Calculated properties

Calculations on Si2B2O7 (space group C2) (nonmagnetic calculation) with r²SCAN yield a calculated E_g of 7.07 eV.